Calculated properties

| Crystal | Symmetry | Functional | Result |
|---|---|---|---|
| NaMnF3 | Pnma | r²SCAN+U | electric field gradient (EFG) Vzz at sodium nuclei -0.80 ×10²¹ V/m²; electric field gradient asymmetry η at the sodium nucleus 0.62; abs(CQ) for Na 2.01 MHz; highest Na NQR frequency 1.07 MHz; electric field gradient (EFG) Vzz at manganese nuclei 1.15 ×10²¹ V/m²; electric field gradient asymmetry η at the manganese nucleus 0.14 |
| Cs6Au2HCl3 | C2/m | r²SCAN+rVV10 | electric field gradient (EFG) Vzz at hydrogen nuclei 0.01 ×10²¹ V/m²; electric field gradient asymmetry η at the hydrogen nucleus 0.11; abs(CQ) for H 0.0007 MHz; highest H NQR frequency 0.0005 MHz |
| HfZrSi4 | Amm2 | DFT-r2SCAN | electric field gradient (EFG) Vzz at hafnium nuclei 2.22 ×10²¹ V/m²; electric field gradient asymmetry η at the hafnium nucleus 0.01; abs(CQ) for Hf 181 MHz; highest Hf NQR frequency 38.7 MHz; electric field gradient (EFG) Vzz at zirconium nuclei -1.11 ×10²¹ V/m²; electric field gradient asymmetry η at the zirconium nucleus 0.06 |
| Zr4NSe5 | C2/m | DFT-r2SCAN | electric field gradient (EFG) Vzz at nitrogen nuclei -1.70 ×10²¹ V/m²; electric field gradient asymmetry η at the nitrogen nucleus 0.25; abs(CQ) for N 0.839 MHz; highest N NQR frequency 0.683 MHz |
| Sc2Ni2Ge | C2/c | DFT-r2SCAN | electric field gradient (EFG) Vzz at scandium nuclei 2.29 ×10²¹ V/m²; electric field gradient asymmetry η at the scandium nucleus 0.63; abs(CQ) for Sc 12.2 MHz; highest Sc NQR frequency 2.50 MHz; electric field gradient (EFG) Vzz at nickel nuclei 4.55 ×10²¹ V/m²; electric field gradient asymmetry η at the nickel nucleus 0.20 |
| TaV5S2 | Immm | DFT-r2SCAN | electric field gradient (EFG) Vzz at tantalum nuclei 15.8 ×10²¹ V/m²; electric field gradient asymmetry η at the tantalum nucleus 0.69; abs(CQ) for Ta 1208 MHz; highest Ta NQR frequency 246 MHz; electric field gradient (EFG) Vzz at sulfur nuclei 1.51 ×10²¹ V/m²; electric field gradient asymmetry η at the sulfur nucleus 0.73 |
| intermetallic Fe7Pt | Im-3m | DFT-r2SCAN | electric field gradient (EFG) Vzz at platinum nuclei 0.00 ×10²¹ V/m² |
| intermetallic VCrCoIr | Pmmm | DFT-r2SCAN | electric field gradient (EFG) Vzz at vanadium nuclei -1.47 ×10²¹ V/m²; electric field gradient asymmetry η at the vanadium nucleus 0.62; abs(CQ) for V 1.85 MHz; highest V NQR frequency 0.380 MHz; electric field gradient (EFG) Vzz at chromium nuclei -2.17 ×10²¹ V/m²; electric field gradient asymmetry η at the chromium nucleus 0.94 |
| Sc4BBr5 | C2/m | DFT-r2SCAN | electric field gradient (EFG) Vzz at boron nuclei -0.24 ×10²¹ V/m²; electric field gradient asymmetry η at the boron nucleus 0.14; abs(CQ) for B 0.231 MHz; highest B NQR frequency 0.116 MHz |
| strontium rhodium boride (SrRh3B2) | P6/mmm | DFT-r2SCAN | electric field gradient (EFG) Vzz at strontium nuclei 18.1 ×10²¹ V/m²; electric field gradient asymmetry η at the strontium nucleus 0.00; abs(CQ) for Sr 134 MHz; highest Sr NQR frequency 22.3 MHz; electric field gradient (EFG) Vzz at rhodium nuclei -1.84 ×10²¹ V/m²; electric field gradient asymmetry η at the rhodium nucleus 0.50 |
| CaGeSi | R-3m | DFT-r2SCAN | electric field gradient (EFG) Vzz at calcium nuclei 0.01 ×10²¹ V/m²; electric field gradient (EFG) Vzz at germanium nuclei -7.70 ×10²¹ V/m²; electric field gradient asymmetry η at the germanium nucleus 0.00; abs(CQ) for Ge 36.5 MHz; highest Ge NQR frequency 6.08 MHz; electric field gradient (EFG) Vzz at silicon nuclei -2.30 ×10²¹ V/m² |
| Ca3Ru4Ga4 | I-43m | DFT-r2SCAN | electric field gradient (EFG) Vzz at calcium nuclei -4.84 ×10²¹ V/m²; electric field gradient asymmetry η at the calcium nucleus 0.00; abs(CQ) for Ca 4.78 MHz; highest Ca NQR frequency 1.02 MHz; electric field gradient (EFG) Vzz at ruthenium nuclei -6.77 ×10²¹ V/m²; electric field gradient asymmetry η at the ruthenium nucleus 0.00 |
| intermetallic Pt3Ga | I4/mcm | DFT-r2SCAN | electric field gradient (EFG) Vzz at gallium nuclei -3.93 ×10²¹ V/m²; electric field gradient asymmetry η at the gallium nucleus 0.00; abs(CQ) for Ga 16.2 MHz; highest Ga NQR frequency 8.12 MHz |
| AcSI | R-3m | r²SCAN+rVV10 | electric field gradient (EFG) Vzz at iodine nuclei -2.20 ×10²¹ V/m²; electric field gradient asymmetry η at the iodine nucleus 0.00; abs(CQ) for I 36.6 MHz; highest I NQR frequency 11.0 MHz |
| CsRbK2OBr2 | I4mm | r²SCAN+rVV10 | electric field gradient (EFG) Vzz at oxygen nuclei -0.25 ×10²¹ V/m²; electric field gradient asymmetry η at the oxygen nucleus 0.00; abs(CQ) for O 0.158 MHz; highest O NQR frequency 0.047 MHz |
| hafnium tantalum selenide (HfTa2Se6) | C2/m | r²SCAN+rVV10 | electric field gradient (EFG) Vzz at hafnium nuclei -11.3 ×10²¹ V/m²; electric field gradient asymmetry η at the hafnium nucleus 0.77; abs(CQ) for Hf 918 MHz; highest Hf NQR frequency 184 MHz; electric field gradient (EFG) Vzz at tantalum nuclei -15.3 ×10²¹ V/m²; electric field gradient asymmetry η at the tantalum nucleus 0.38 |
| yttrium iron nickel phosphide (YFeNiP2) | I-4m2 | DFT-r2SCAN | electric field gradient (EFG) Vzz at yttrium nuclei -2.31 ×10²¹ V/m²; electric field gradient asymmetry η at the yttrium nucleus 0.00; electric field gradient (EFG) Vzz at iron nuclei 0.45 ×10²¹ V/m²; electric field gradient asymmetry η at the iron nucleus 0.00; electric field gradient (EFG) Vzz at nickel nuclei -0.67 ×10²¹ V/m²; electric field gradient asymmetry η at the nickel nucleus 0.00 |
| intermetallic Pd4In3Sn | Im-3m | DFT-r2SCAN | electric field gradient (EFG) Vzz at palladium nuclei 0.74 ×10²¹ V/m²; electric field gradient asymmetry η at the palladium nucleus 0.00; abs(CQ) for Pd 11.9 MHz; highest Pd NQR frequency 3.56 MHz; electric field gradient (EFG) Vzz at indium nuclei 2.77 ×10²¹ V/m²; electric field gradient asymmetry η at the indium nucleus 0.00 |
| intermetallic TaIrPd | Cmcm | DFT-r2SCAN | electric field gradient (EFG) Vzz at tantalum nuclei 6.82 ×10²¹ V/m²; electric field gradient asymmetry η at the tantalum nucleus 0.61; abs(CQ) for Ta 523 MHz; highest Ta NQR frequency 108 MHz; electric field gradient (EFG) Vzz at palladium nuclei -7.41 ×10²¹ V/m²; electric field gradient asymmetry η at the palladium nucleus 0.77 |
| NbNi9In2 | P4/mmm | DFT-r2SCAN | electric field gradient (EFG) Vzz at niobium nuclei 1.75 ×10²¹ V/m²; electric field gradient asymmetry η at the niobium nucleus 0.00; abs(CQ) for Nb 13.6 MHz; highest Nb NQR frequency 2.26 MHz; electric field gradient (EFG) Vzz at indium nuclei 0.46 ×10²¹ V/m²; electric field gradient asymmetry η at the indium nucleus 0.00 |
| Na3Bi2MnSe6 | P-1 | r²SCAN+rVV10 | electric field gradient (EFG) Vzz at bismuth nuclei 6.76 ×10²¹ V/m²; electric field gradient asymmetry η at the bismuth nucleus 0.25; abs(CQ) for Bi 69.0 MHz; highest Bi NQR frequency 11.4 MHz; electric field gradient (EFG) Vzz at manganese nuclei -1.43 ×10²¹ V/m²; electric field gradient asymmetry η at the manganese nucleus 0.14 |
| lithium nickel iron oxide (Li3NiFe3O8) | R-3m | r²SCAN+U | electric field gradient (EFG) Vzz at lithium nuclei 0.047 ×10²¹ V/m²; electric field gradient asymmetry η at the lithium nucleus 0.81; abs(CQ) for Li 0.046 MHz; highest Li NQR frequency 0.025 MHz; electric field gradient (EFG) Vzz at nickel nuclei -1.50 ×10²¹ V/m²; electric field gradient asymmetry η at the nickel nucleus 0.00 |
| RhAsS | Pca21 | DFT-r2SCAN | electric field gradient (EFG) Vzz at rhodium nuclei -3.40 ×10²¹ V/m²; electric field gradient asymmetry η at the rhodium nucleus 0.12; electric field gradient (EFG) Vzz at arsenic nuclei 24.5 ×10²¹ V/m²; electric field gradient asymmetry η at the arsenic nucleus 0.04; abs(CQ) for As 184 MHz; highest As NQR frequency 92.0 MHz |
| Mn3SiO4F2 | Pnma | r²SCAN+U | electric field gradient (EFG) Vzz at silicon nuclei -1.74 ×10²¹ V/m²; electric field gradient asymmetry η at the silicon nucleus 0.25; electric field gradient (EFG) Vzz at fluorine nuclei -5.65 ×10²¹ V/m²; electric field gradient asymmetry η at the fluorine nucleus 0.60 |